Simulation summary

c-In2O3, (N_O–H_i) defect complex, net spin 1 μB at charge +3 and 0 μB at charge +2, in a metastable form at charge +3 by DD-r2SCAN + one-dimensional multiphonon theory with HSE06 coupling (remark: it has rearranged away from the named sites; one charge is never the lowest (negative U); the pair isn't bound at some charges; one vibration describes it poorly; other routes probably dominate; depends on where the coupling is taken; such values missed their lab check badly, and real capture can be far faster) → electron trapping cross-section at 300 K, direct multiphonon mechanism, trap charge +3 before capture 1.1e-17 cm²
Cu (Fm-3m), randomly placed Pt atoms on Cu sites, 2.9 per 100 lattice sites, atoms at rest, averaged over directions by PBEsol + Kubo-Greenwood (remark: spin-orbit coupling, which is left out, would probably raise it) → residual resistivity ρ0 4.2 μΩ-cm, residual resistivity per unit defect concentration 1.5 μΩ cm per % of sites
elementary step BH3* → BH2* + H* on Cl-covered Ir(111) with 7.8 preadsorbed Cl atoms per nm², 1.03 nm² cell by rev-vdW-DF2 (remark: this method missed its lab check on clean surfaces' barriers; the layer rearranges into a higher form than its reference, and a lower one may exist; the search may have missed a lower arrangement of the layer; the saddle is mainly another motion than the bond's breaking; further bonds break past the saddle; the top lies below the separated reactants or products) → ETS − EIS, with the adsorbed reactant as initial state 0.11 eV
a-In–Ga–Zn–O with cation ratio In:Ga:Zn = 10:1:1, In atom (bonded to 6 O; to 5 O without the defect; 2.84 Å from the defect) at two interstitial H from a split H2 (charge 0; as one H on metal and a hydroxyl; the metals nearest to either H are In at 1.9 Å, In at 2.0 Å, In at 2.5 Å, In at 2.6 Å and In at 2.7 Å) by DFT (r2SCAN) (remark: such values missed their lab check, which had only other elements; a learned potential made the glass) → ¹¹⁵In quadrupolar coupling constant C_Q 305 MHz, EFG asymmetry parameter η 0.51
hydroxylated m-HfO2(-111) with terminal and bridging OH coverages of 2.3 and 2.3 nm⁻², surface Hf atom (bonded to 6 O, and to O of the adsorbate; 1.6 Å below the adsorbate-free surface's top heavy atom) beside the adsorbed product of the step Ru(dmbd)(CO)3 → Ru(dmbd)(CO)2* + CO (dmbd = 2,3-dimethylbutadiene), coverage 0.76 per nm² by HSE06 ΔSCF on r2SCAN+rVV10 geometries (remark: its lab check passed, but had no case like this; the product may have lower forms; less sure for a transition metal in a compound) → binding energy offset of the hafnium 4f7/2 photoemission peak from the substrate's own peak 0.35 eV
wurtzite BeO, point defect Pd_i, in the growth that favours it most, with chemical potentials relative to the elements of 0 eV for Pd by r2SCAN with HSE06 band edges (remark: a lower state may be missing; not checked against measurements) → formation energy in the +1 charge state with the Fermi level at the valence band maximum 6.73 eV, formation energy in the 0 charge state with the Fermi level at the valence band maximum 10.91 eV, formation energy in the -1 charge state with the Fermi level at the valence band maximum 18.85 eV, formation energy in the -2 charge state with the Fermi level at the valence band maximum 25.85 eV, formation energy ΔEf with the Fermi level at the center of the bandgap 10.91 eV
ordered Hf0.5Zr0.5O2 (Pc), (W_Hf–O_i) defect complex, polar orthorhombic phase, Hf and Zr in alternate (001) planes, charge -1, spin 1/2, about C1 symmetry, nucleus: O with 1 W at 2.10 Å, 2 Zr at 2.22 to 2.38 Å and 1 Hf at 2.31 Å, 2.1 Å from the atom with the most spin by r2SCAN on HSE06 geometries → N↑ − N↓ in the atom's Voronoi cell 0.045 electrons
elementary step RhCl(PF3)2* + * → RhCl(PF3)* + PF3* on Rh(100) by harmonic transition-state theory on r2SCAN+rVV10//rev-vdW-DF2 (remark: the same calculation in rev-vdW-DF2 missed its lab check on barriers; it probably has a faster way to split) → log10 of the reverse rate constant in s⁻¹ at 300 °C, per site at unit coverages 10.1, base-10 logarithm of the reactive sticking coefficient at 300 °C 0.0
the aqueous half-reaction [WOF5(OH)]²⁻ + H⁺ + e⁻ ⇌ [WOF5]²⁻ + H2O by PBE0-D3(BJ)/SMD//B3LYP-D4 with no outer waters (remark: the same calculation in ωB97M-V/SMD missed its lab check; the method's mean absolute error on like measurements is 0.38 V) → standard electrode potential vs SHE 0.36 V
a-In–Ga–Zn–O with cation ratio In:Ga:Zn = 4:1:1, O atom (bonded to 2 In and 1 Ga; to 3 In without the defect; 3.26 Å from the defect) at interstitial H (charge +1; as a hydroxyl; nearest metals Ga at 2.7 Å, Ga at 2.7 Å, In at 2.8 Å, In at 2.8 Å and In at 3.0 Å) by LAK on r2SCAN geometries (remark: such values missed their lab check; a learned potential made the glass; the sign means little, as η is near 1) → ¹⁷O QCC (C_Q) 2.67 MHz
GaP, (S_P–H_i) defect complex, charge 0, atom: S with 3 Ga at 2.37 Å, part of the defect by HSE06 ΔSCF on r2SCAN geometries (remark: such values missed their lab check, which had only other elements; one k-point can split like atoms by about 0.3 eV) → ΔEB(S 2p) relative to S_P (q = +1) -0.80 eV
clean MgO(100), O atom (bonded to C and Si, and to Mg of the surface; one of 4 alike) of intact adsorbed Si(OEt)4, coverage 0.71 per nm² by r2SCAN ΔSCF on r2SCAN+rVV10 geometries (remark: not checked against measurements) → O 1s core-level shift (CLS) referenced to O bonded to C and Si in gas-phase tetraethoxysilane -1.12 eV, initial-state part of the O 1s shift (relative to O bonded to C and Si in gaseous Si(OEt)4) -0.05 eV, final-state (screening) part of the O 1s shift (relative to O bonded to C and Si in gaseous Si(OEt)4) -1.07 eV
bare Ge(100), with buckled dimers (p(2×2)), Zr atom (bonded to 3 N and 5 C) of intact adsorbed ZrCp(NMe2)3, coverage 0.78 per nm² by r2SCAN ΔSCF on r2SCAN+rVV10 geometries (remark: its lab check passed, but had no case like this; its calibration, in a metal, may not carry over; less sure, as electrons probably drifted into a level that the hole pulls down; less sure for a transition metal in a compound) → Zr 3d5/2 binding energy (referenced to the vacuum level of the adsorbate-free surface, calibrated to one measured line) 186.70 eV
amorphous Ga-Zn mixed oxide with a molar Ga-to-Zn ratio of 1:1, O atom (bonded to 3 Ga; 2.62 Å from the defect) at an O vacancy holding two H (charge 0; as two H on metals; the missing O was bonded to 2 Ga and 1 Zn; nearest metals Ga at 1.8 Å, Zn at 2.0 Å, Zn at 3.0 Å, Zn at 3.1 Å and Ga at 3.2 Å) by LAK on r2SCAN geometries (remark: such values missed their lab check; a learned potential made the glass; includes a lasting rearrangement of the glass) → ¹⁷O QCC (C_Q) 4.38 MHz
an Al vacancy near the interface of SiO2 on the polar faces of Al0.25Ga0.75N, 3.1 Å into the Al0.25Ga0.75N from interface 1, the metal face, (0001), of Al0.25Ga0.75N against SiO2, at a site bonded to 4 N by hybrid DFT (HSE06) (remark: one site in one model) → M_tot (spin) for charge state -1 2 Bohr magnetons, d_min(N–N) across the vacancy, q = -1 3.40 Å, largest local magnetic moment by Hirshfeld analysis, on N, charge state -1 0.79 Bohr magnetons
Si4O5N2 on Si(001), added F atom (bonded to 1 Si at 1.60 Å; 0.3 Å into the amorphous Si4O5N2 from the interface) at a Si dangling bond (backed by three Si, a model of the Pb1 centre) with added F (charge 0; 0.4 Å into the Si from the interface) in a stack by hybrid DFT (HSE06) (remark: one small model of the interface) → ground-state intrinsic atomic orbital charge q_IAO of F -0.53 e